DFT results

Task: estimate the optB86b-vdW result for rhombohedral TiTaSi2 (R-3m).
Answer: density of states N(E) averaged over approximately EF ± 0.2 eV 0.622 states/eV per atom and average Fermi velocity 3.968 10⁵ m/s

Task: estimate the GGA-PBE result for Ag incorporated on the Si sublattice (Ag_Si) (site 2 of 2) in orthorhombic ordered Ge0.25Si0.75O2 (Cmmm) (1 in every 6 substituted).
Answer: substitutional energy 10.23 eV

Q: What does LAK give for the (100) tetragonal ordered Sn0.5Si0.5O2 surface (P-421m) (6.8-Å-thick slab)?
A: The ionisation energy is 8.07 eV.

Task: estimate the PBE+D3(BJ) result for HfNbS4 (P2/m).
Answer: density of states N(E) averaged over approximately EF ± 0.2 eV 0.376 states/eV per atom, polycrystalline shear modulus in the Voigt-Reuss-Hill approximation 35.80 GPa, Hill Young's modulus EH 85.36 GPa and Poisson's ratio from the Hill-averaged bulk and shear moduli 0.192